Simulation summary

Formula	Case	Method	Remark	Result
gaseous BMe2(PH3)	name: dimethyl(phosphine)boron	ωB97X-D3(BJ)	-	ZPE 2.842 eV
gaseous SiH(NHMe)⁻	doublet, anion of: hydrido(methylamido)silicon	ωB97X-D3(BJ)	more diffuse functions might bind the anion more; the ion is at best metastable	ZPE 1.634 eV; lowest harmonic vibrational frequency 151 1/cm; maximum harmonic vibrational wavenumber 3585 1/cm
gaseous SiHCl2Br⁺	doublet, cation of: bromodichlorosilane	ωB97X-D3(BJ)	-	ZPE 0.364 eV; lowest harmonic vibrational frequency 127 1/cm; maximum harmonic vibrational wavenumber 2384 1/cm
gaseous Ge(SH)3⁺	singlet, cation of: tris(sulfanyl)germanium	ωB97X-D3(BJ)	-	ZPE 0.821 eV; lowest harmonic vibrational frequency 129 1/cm; maximum harmonic vibrational wavenumber 2723 1/cm
gaseous Mo(CO)(NH3)⁻	quartet, anion of: ammine(carbonyl)molybdenum	ωB97X-D3(BJ)	-	ZPE 1.180 eV; lowest harmonic vibrational frequency 66 1/cm; maximum harmonic vibrational wavenumber 3491 1/cm
gaseous BCl3(OH2)⁺	doublet, cation of: aquatrichloroboron	ωB97X-D3(BJ)	-	ZPE 0.915 eV; lowest harmonic vibrational frequency 160 1/cm; maximum harmonic vibrational wavenumber 3787 1/cm
gaseous RuCpH(CO)⁻	doublet, anion of: carbonyl(cyclopentadienyl)hydridoruthenium	ωB97X-D3(BJ)	-	ZPE 2.672 eV
gaseous AlMe(nBu)	name: butyl(methyl)aluminium	ωB97X-D3(BJ)	-	ZPE 4.301 eV
gaseous FeH2⁺	quartet, rearranged, cation of: iron dihydride	ωB97X-D3(BJ)	-	ZPE 0.368 eV
gaseous CF3CHO⁺	doublet, cation of: trifluoroacetaldehyde	ωB97X-D3(BJ)	-	ZPE 0.842 eV; lowest harmonic vibrational frequency 28 1/cm; maximum harmonic vibrational wavenumber 2976 1/cm
gaseous GaMe2(NHMe)⁺	doublet, cation of: dimethyl(methylamido)gallium	ωB97X-D3(BJ)	-	ZPE 3.394 eV
gaseous Al(OiPr)3	name: triisopropoxoaluminium	ωB97X-D3(BJ)	-	ZPE 8.119 eV